Calculated properties

Within PBEsol + Boltzmann transport, bcc Mo(110) with one adsorbed Mo atom per cell (112 Å² surface cell) (remark: the same calculation in r2SCAN missed its lab check) is found to have a diffuse scattering fraction 1 - p (0 for specular scattering) of 0.436, an excess resistivity × film thickness per surface, thick-film limit, mean over current directions of 4.47 μΩ cm nm, a dρ/d(1/t) per surface in the thick-film limit, J ∥ [001] of 5.14 μΩ cm nm, a dρ/d(1/t) per surface in the thick-film limit, J ∥ [1-10] of 3.79 μΩ cm nm, a diffuse-scattering cross-section of a single defect of 36.8 Å² and a surface-defect resistivity increase times thickness, referred to the clean surface, per 1 nm⁻² of defects of 3.77 μΩ cm nm. Within PBEsol + spin-orbit coupling + Boltzmann transport, clean and atomically smooth fcc Ir(100) surface (primitive surface cell) (remark: the same calculation in r2SCAN missed its lab check) is found to have a diffuse scattering fraction 1 - p (0 for specular scattering) of 0.275, a (ρ − ρ_bulk)·d per surface of a thick film of 2.12 μΩ cm nm, a complement of the specularity parameter, 1 - p, before structural relaxation (0 for specular scattering) of 0.274 and a Δρ·d per surface, thick-film limit, p = 0 of 7.69 μΩ cm nm. fcc Rh(110) with a flat, clean surface (primitive surface cell) was studied in r2SCAN + Boltzmann transport (remark: this method missed its lab check), where its diffuse scattering fraction 1 - p (0 for specular scattering) equals 0.519, its excess resistivity × film thickness per surface, thick-film limit, mean over current directions equals 3.10 μΩ cm nm, its dρ/d(1/t) per surface in the thick-film limit, J ∥ [1-10] equals 2.33 μΩ cm nm, its dρ/d(1/t) per surface in the thick-film limit, J ∥ [001] equals 3.86 μΩ cm nm, its complement of the specularity parameter, 1 - p, before structural relaxation (0 for specular scattering) equals 0.583 and its Δρ·d per surface, thick-film limit, p = 0 equals 5.97 μΩ cm nm. fcc copper (111) surface with 4.5 oxygen atoms per square nanometer, deposited at random sites and annealed (mean of 2 samples, 89 Å² surface cell) was studied in r2SCAN + Boltzmann transport (remark: this method missed its lab check), where its diffuse scattering fraction 1 - p (0 for specular scattering) equals 0.753 and its (ρ − ρ_bulk)·d per surface of a thick film equals 8.78 μΩ cm nm.